Simulation summary

Compound; Space group; System; Functional; Remark; Result
a-SiO2 with a surface Si-CH3 concentration of 4.1 × 10¹⁴ cm⁻²; -; etch step (*O)2Si(CH3)2 + HF(g) + NH3(g) → (*O)SiF(CH3)2 + *OH + NH3(g) (HF breaking the Si-O back bond, with NH3 as the proton's relay), at the Si that starts bonded to O at 1.64, O at 1.65, C at 1.84 and C at 1.85 Å, whose 1.64 Å bond breaks, 1.45 nm² cell; transition-state theory on HSE06-D3(BJ)//r2SCAN+rVV10 with a ωB97M-V cluster correction; "r2SCAN+rVV10 missed its lab check on barriers; may include the release of crowding strain; one patch of a glass that a learned potential made; one site of one small amorphous model"; "log₁₀ of the surface reaction rate constant k (s⁻¹) from the adsorbed state at 25 °C -5.3; log₁₀ of the surface reaction rate constant k (s⁻¹) from the adsorbed state at 250 °C 1.6; log₁₀ of the surface reaction rate constant k (s⁻¹) from the adsorbed state at 600 °C 5.2"
a shorted capacitor of polar (Pca21) Hf0.5Zr0.5O2 (001) between Mo(110) electrodes; -; 8 cation planes thick, ordered alloy, bcc Mo strained to fit the film, abrupt single-domain model, polarization counted from cubic fluorite, with Sr in place of all the outermost cations and 1 O removed for each outermost cation at its top interface, polarized away from the top interface; HSE06 band edges on the r2SCAN+rVV10 line-up; this method missed its lab check; "electron barrier height for polarization directed away from the interface 2.65 eV; electron barrier height for polarization directed toward the interface 1.94 eV; p-type SBH (polarization away from the interface) 3.12 eV; Φp (P pointing toward the interface) 3.83 eV"
zinc-blende SiGe; F-43m; Au on Si's site, an ordered alloy, charge 0, spin 1/2, about Cs symmetry, nucleus: Ge with 3 Si at 2.35 to 2.43 Å and 1 Au at 2.47 Å, 3.9 Å from the atom with the most spin; r2SCAN on HSE06 geometries; "not the lowest state that a search found; the ground state is unsure; sensitive to the k-mesh; rough, as it's sensitive to the k-mesh; the isotropic part lacks core polarization"; "a_iso(⁷³Ge) 21.5 MHz; ⁷³Ge anisotropic hf coupling A_aniso (A∥ = A_iso + 2A_aniso) 4.77 MHz"
reaction Ru(dmpd)2* → Ru(CH3C(CH2)CHC(CH2)CH2)(dmpd)* + H* on Ru(10-15) precovered with 5.9 NH per nm²; -; 1.69 nm² cell, dmpd: 2,4-dimethylpentadienyl; RPBE//rev-vdW-DF2; "the layer rearranges into a higher form than its reference, and a lower one may exist; the search may have missed a lower arrangement of the layer; the reactant is unbound in this method, so this means little"; barrier height from the adsorbed reactant to the transition state 0.62 eV